## NaHgInBr$_6$ (space group P312)
PET-OMat-S+D3(BJ) (machine-learned potential) results
bulk modulus: 20 GPa

## ordered MgSe$_{0.5}$Te$_{0.5}$ (space group P4/mmm)
PET-MAD-S 1.6+D3(BJ) (machine-learned potential) results
ΔH$_f$: -1.20 eV atom⁻¹

## Sr$_2$Lu$_2$AgAuS$_6$ (space group Amm2)
MS0 results
directional harmonic mean hole mass ⟨1/m$_h$*⟩⁻¹: 0.696 m0

## Sr$_3$AsSb (space group Pmmn)
TPSS results
remark: doubtful: it includes the strain energy of another functional's geometry
ΔH$_f$: -1.16 eV atom⁻¹

## CuHg$_2$AlSe$_2$S$_2$ (space group Fmm2)
PBEsol+D3(BJ) results
volume: 22.8 Å^3/atom

## ordered Hg$_{0.5}$Cd$_{0.25}$Zn$_{0.25}$Te (space group I$\bar{4}$)
r²SCAN results
theoretical density: 6.744 g/cm^3
average distance from each atom to its closest neighbor: 2.726 Å
unit cell dimension a: 6.449 Å
c: 12.90 Å
mean distance d$_{avg}$ of the 4 nearest atoms from the Hg site: 2.846 Å

## LaBi2O4Br (space group P4/mmm), -0.8% uniaxial strain along [100]
PET-OMAD-S (machine-learned potential) results
strain energy per atom: 0.721 meV/atom
longitudinal stress in uniaxial tension (+) or compression (−): -1.583 GPa

## WNb$_3$SSe$_7$ (space group P3m1)
LDA results
average DOS within approximately ±0.4 eV of the Fermi level: 0.587 states/eV per atom